{"compound": "hexagonal gallium nitride", "system": "zinc substitutional on gallium next to a zinc substitutional on gallium, q = 0, S = 1, approx. Cs point group", "method": "HSE06", "remark": "probably depends on the cell's size", "net spin on all the Ga atoms [electrons]": -0.09, "net spin on all the N atoms [electrons]": 2.00, "net spin on all the Zn atoms [electrons]": 0.09}
{"compound": "HBr-induced splitting of In(OH)₂(H₂O)-NH₂ (InN model cluster) at its In–N bond under aqueous conditions", "system": "3 additional explicit water molecules, 1 M preassociated etchant, incoming ligand binds to the metal first", "method": "r2SCAN-D4/SMD//B3LYP-D4", "remark": "this method missed its lab check; the change with temperature is unreliable; the metal has fewer neighbors than in many solids, so may react far more easily than its film; the metal may hold too few waters; ωB97M-V's barriers on metals are below measured ones", "log10 of the Eyring rate per bond in s⁻¹ (80 °C, 1 mol/L of preassociated etchant)": 5.6}
{"compound": "clean (100) surface of TiN", "system": "intact adsorbed CF3, areal coverage of 0.86 per square nanometer", "method": "r2SCAN on r2SCAN+rVV10 geometries", "work function with the adsorbate [eV]": 3.58}
{"compound": "amorphous gallium-zinc oxide (2:1 Ga:Zn)", "system": "Ga atom (bonded to 4 O; 3.14 Å from the defect) at an O vacancy holding two H (charge +2; as one H on metal and a hydroxyl; the missing O was bonded to 2 Ga and 1 Zn; nearest metals Zn at 1.7 Å, Ga at 1.8 Å, Ga at 3.1 Å, Ga at 3.3 Å and Ga at 3.3 Å)", "method": "HSE06 on r2SCAN geometries", "remark": "such values missed their lab check; a learned potential made the glass; includes a lasting rearrangement of the glass", "quadrupole coupling C_Q of ⁷¹Ga [MHz]": 14.9}
{"compound": "Zn2SnO4 (P4122) with Ta on 6.25% of the Zn sites (1.5×10²¹ cm⁻³)", "system": "periodic array of neutral dopants, site beside 6 O, at the undoped r2SCAN lattice, site symmetry 1, no spin-orbit coupling", "method": "TASK on r2SCAN geometries", "remark": "not checked against measurements; its carriers are neither clearly free nor bound", "magnetic moment per dopant [μB]": 0.98, "magnetic moment on Ta [μB]": 0.73, "magnetic moment on Ta's neighbors [μB]": 0.00}
{"compound": "phosphorus substituting for germanium with added hydrogen close to the interface between GeO₂ and Ge(001)", "system": "distance from interface 1 into the Ge: 3.6 Å", "method": "HSE06", "remark": "one site in one model; this method missed its lab check", "isotropic Ge-73 hyperfine coupling of the atom with the most spin (charge state +1) [MHz]": -63.9}
{"compound": "cubic yttrium oxide", "space_group": "Ia3̄", "system": "oxygen interstitial next to a germanium substitutional on yttrium, charge +2, spin 1/2, on the Y site with 6 O at a mean 2.28 Å, about C1 symmetry, nucleus: Ge with 5 O at 1.80 to 1.97 Å, part of the defect, 3.09 Å from the atom with the most spin", "method": "HSE06", "remark": "the isotropic part lacks core polarization", "principal ⁷³Ge hyperfine value (smallest in size) [MHz]": 1.05, "principal ⁷³Ge hyperfine value (middle in size) [MHz]": 1.19, "principal ⁷³Ge hyperfine value (largest in size) [MHz]": 1.27}
{"compound": "amorphous indium-zinc oxide (1:5 In:Zn)", "system": "O atom (bonded to 2 In and 2 Zn at 1.96 to 2.35 Å), no defects, quench #6", "method": "LAK on r2SCAN geometries", "remark": "such values missed their lab check; a learned potential made the glass", "quadrupole coupling C_Q of ¹⁷O [MHz]": -2.30}
{"compound": "oxygen vacancy with 2 incorporated hydrogen atoms near the interface of amorphous HfO₂ on amorphous SiO₂", "system": "2.7 angstroms inside the HfO₂ (amorphous) from interface 1", "method": "HSE06", "remark": "one site in one model; a metastable level; the passivant doesn't stay bonded at the defect; this method missed its lab check", "transition level above valence band of amorphous HfO2 (+4/+3) [eV]": 3.93, "transition level above valence band of amorphous HfO2 (+3/+2) [eV]": 1.33}
{"compound": "Al–As oxidation by H₂O₂(aq) in AlAs modeled as the Al(OH)₂(H₂O)-AsH₂ cluster", "system": "extra explicit H2O: 3, etchant: 1 mol/L, reaction type: multistep oxidation", "method": "PBE0-D3(BJ)/SMD//B3LYP-D4", "remark": "this method missed its lab check; the change with temperature is unreliable; the metal has fewer neighbors than in many solids, so may react far more easily than its film; the metal may hold too few waters; ωB97M-V's barriers on metals are below measured ones", "log10 of the Eyring rate per bond in s⁻¹ (80 °C, 1 mol/L of etchant)": 5.5}
{"compound": "amorphous indium gallium zinc oxide with an atomic ratio of In:Ga:Zn = 3:1:1", "system": "In atom (bonded to 6 O; 2.70 Å from the defect) at interstitial H (charge -1; as a hydroxyl; nearest metals In at 2.7 Å, In at 2.7 Å, In at 2.7 Å, In at 2.8 Å and Ga at 3.1 Å)", "method": "LAK on r2SCAN geometries", "remark": "such values missed their lab check, which had only other elements; a learned potential made the glass; metals trap two of the electrons, and in HSE06 such forms are almost never as stable as charge +1; includes a lasting rearrangement of the glass", "quadrupole coupling C_Q of ¹¹⁵In [MHz]": 136}
{"compound": "Ir at the coincidence interface of Cu(111) with β-Si3N4(0001)", "system": "substituting on the most compressed Cu site, one solute atom per 0.50 nm², matched at 9:1 surface cells, rotated by 0°, Si3N4 strained by -0.3% and -0.3%", "method": "r²SCAN", "remark": "not checked against measurements; an idealized interface, with no sites tried inside the Si3N4", "segregation energy from a substitutional site in bulk Cu (negative if bound) [eV]": -0.10}